First-principles data

Calculations on In2YN3 in P-3m1, trigonal with PET-MAD-S 1.6 (machine-learned potential) yield a formation energy of -0.65 eV/atom.
With r2SCAN+rVV10, we obtain for a sheet of MoWTe4 in C2/m (1 layer) a formation energy of -0.11 eV/atom.